At the DFT-PBEsol level, Sc substituting for Sr (site 2 of 3) in Sr3Mn2FeO9 (P3m1) (1 in 9) shows a N(E) within ~0.4 eV of EF of 0.215 states/eV per atom, a spin polarization near EF of 38.84 %, a net spin magnetic moment per cell of 13 μ_B and a largest local spin magnetic moment μ_spin of 3.024 μ_B.
At the DFT-r2SCAN level, a neutral copper-site vacancy (site 4 of 4) in Au5Cu7 (C2/m) (36-atom cell) shows a N(E) within ~0.4 eV of EF of 0.284 states/eV per atom.
At the DFT-r2SCAN level, V4AlSe8 (F-43m) (remark: doubtful: the run may have ended in a false, metastable or unconverged electronic or spin state) shows a N(E) within ~0.4 eV of EF of 0.386 states/eV per atom, a spin polarization near EF of 17.00 % and a largest local spin magnetic moment μ_spin of 1.358 μ_B.
At the DFT-r2SCAN level, cadmium replacing aluminum (13-fold site) in Ti2RuNi2Al5 (P4/mmm) (1 in 20) shows a N(E) within ~0.4 eV of EF of 0.584 states/eV per atom.
At the MVS level, Ag7Cu (Cmmm) shows a N(E) within ~0.4 eV of EF of 0.253 states/eV per atom.
At the HISS level, Hf substituting for Mn (next to 3 Al and 9 Mn) in γ2-Mn5Al8 (R3m) (1 in 10) shows a N(E) within ~0.4 eV of EF of 0.411 states/eV per atom, a spin polarization near EF of -16.75 %, a net spin magnetic moment per cell of 33.3 μ_B and a largest local spin magnetic moment μ_spin of 4.213 μ_B.
At the mBEEF level, CaPdRhGe2 (I-4m2) shows a N(E) within ~0.4 eV of EF of 0.500 states/eV per atom.
According to DFT-PBEsol, a neutral tantalum-site vacancy in Ta2W3C5 (Amm2) (30-atom cell) has a N(E) within ~0.4 eV of EF of 0.436 states/eV per atom.
According to DFT (LDA), cobalt replacing germanium in A15 Mo3Ge (1 in 8) has a N(E) within ~0.4 eV of EF of 0.566 states/eV per atom.
At the DFT (LDA) level, a neutral aluminum-site vacancy in MgHfAl2 (P4/mmm) (32-atom cell) shows a N(E) within ~0.4 eV of EF of 0.353 states/eV per atom.
At the DFT-r2SCAN level, Ag substituting for Au (10-fold site) in MgAu5As (P4/mmm) (1 in 20) shows a N(E) within ~0.4 eV of EF of 0.341 states/eV per atom.
According to DFT-HSE06, a neutral yttrium-site vacancy in CaY2Cu6 (P6/mmm) (27-atom cell) has a N(E) within ~0.4 eV of EF of 0.436 states/eV per atom.
At the SG4 level, Ta3Mo2 (P4/mmm) shows a N(E) within ~0.4 eV of EF of 0.911 states/eV per atom.
At the WC level, Sn substituting for Zn in SrAu3Zn2 (P6/mmm) (1 in 12) shows a N(E) within ~0.4 eV of EF of 0.390 states/eV per atom.
At the AM05 level, Ti substituting for Al in MoAl12 (Im-3) (8.33% Ti) shows a N(E) within ~0.4 eV of EF of 0.507 states/eV per atom.
According to r²SCAN+SOC, Rh3PtTe8 (C2/m) has a N(E) within ~0.4 eV of EF of 0.406 states/eV per atom.